Calculated properties

| crystal | space group | system | functional | result |
|---|---|---|---|---|
| La2YLuO6 | Pm | - | SevenNet-0 (machine-learned potential) | Voigt–Reuss–Hill shear modulus 35.53 GPa; VRH Young's modulus 93.10 GPa; ν (Hill average) 0.310; longitudinal wave velocity of the polycrystalline aggregate 4.327 km/s; isotropic aggregate V_S 2.269 km/s; Debye characteristic temperature from elastic data 304.1 K |
| GeSe2 (germanium diselenide) | - | two-dimensional (2D) nanosheet | DFT-PBEsol | average nearest-neighbor distance ⟨d_NN⟩ 2.553 Å; thickness between the outermost atoms 3.026 Å; unit-cell edge length a 3.563 Å; mean bond length between the Ge site and its 6 nearest neighbours 2.553 Å |
| NbW2Mo3 | C2/m | under biaxial strain of -0.8% in the (001) plane | DFT (LDA) | calculated energy band gap 0.00 eV |
| GeY2Sb2Te7 | P3m1 | -3% biaxial strain in the (0001) plane | rev-vdW-DF2 | V/N 30.8 Å³ per atom |